Simulation summary

formula & symmetry & case & theory & remark & result \\
\hline
Ag₂ZnGa₂S₅ & No. 8 & under biaxial strain of -1.5% in the (001) plane & DFT (PBEsol) & - & harmonic average of the effective mass of holes over crystal directions 0.706 m_0; strain energy 2.568 meV/atom; average in-plane normal stress (+ tensile, − compressive) -1.268 GPa \\
C₆H₃F₃ & No. 15 & - & DFT-LDA & doubtful & harmonic average of the effective mass of holes over crystal directions 6.618 m_0 \\
BaSn2Te3 & P-3m1 & P3m1 order with 33% unlike pairs & r2SCAN meta-GGA & - & harmonic average of the effective mass of holes over crystal directions 0.206 m_0; energy relative to the P-3m1 ordering with 33% unlike pairs -1.583 meV/atom \\
C₆H₁₈BGaO & No. 14 & - & rev-vdW-DF2 & doubtful & harmonic average of the effective mass of holes over crystal directions 4.229 m_0 \\